Computed values

When a Zn atom (neighbours O at 1.91, 1.98, 1.98 and 2.09 Å; nearest metal Zn at 2.98 Å; 2.79 Å from the defect) at interstitial H (charge +1; as a hydroxyl; nearest metals In at 2.4 Å, In at 2.7 Å, Zn at 2.8 Å, Ga at 2.8 Å and In at 2.9 Å) in a-InGaZnO4 is calculated with DFT-r2SCAN (remark: not checked against measurements; a learned potential made the glass; without the cell's charged background, about 0.2 eV higher per unit of positive charge; with the core hole its sign may differ), the ΔEB(Zn 1s, initial state) with respect to the pristine-film Zn average is 0.09 eV and the initial-state Zn 1s core-level binding energy shift relative to the same atom in the defect-free structure is 0.51 eV. When RuO4 on amorphous Si3N4 (4.3 NH2 and 4.3 NH per nm²) (coverage 0.86 per nm², intact) is calculated with r²SCAN+rVV10 (remark: a lower magnetic state wasn't used; one small patch, and a learned potential made the glass; the surface is metastable, as it has a lower form; a bond of the surface opens), the net charge of the adsorbed species by Bader partitioning is -1.26 e, the ΔE_vac on adsorption is 1.22 eV and the absolute Hirshfeld spin moment of the adsorbate is 0.08 μB. When the Mo/o-Hf0.5Zr0.5O2/Mo stack in short circuit ((001)-oriented Pca2_1 film, (110)-oriented metal) (8 cation planes thick, ordered alloy, bcc Mo strained to fit the film, abrupt single-domain model, polarization counted from cubic fluorite, with 1/2 N added for each outermost cation at its top interface, polarized toward the top interface, at the interface that the polarization points away from) is calculated with r²SCAN+rVV10 (remark: not checked against measurements), the number of contacts per unit area between film O and electrode Mo atoms is 18.9 per nm², the minimum distance between O in the film and Mo in the electrode is 2.07 angstrom, the avg. contact length, film O to electrode Mo is 2.19 angstrom, the number of contacts per unit area between film Hf and electrode Mo atoms is 12.6 per nm², the minimum distance between Hf in the film and Mo in the electrode is 2.94 angstrom and the avg. contact length, film Hf to electrode Mo is 3.42 angstrom. When Zr3O (P6322) (r2SCAN structure) is calculated with r²SCAN + spin-orbit coupling + Boltzmann transport with a constant mean free path (remark: the same calculation in r2SCAN missed its lab check; so anisotropic that a polycrystal's value can lie far from the mean), the nH(295 K) from the magnitude of the mean Hall coefficient is 3.09 ×10²² cm⁻³ and the 295 K Hall mobility per nm of MFP is 0.952 cm²/Vs.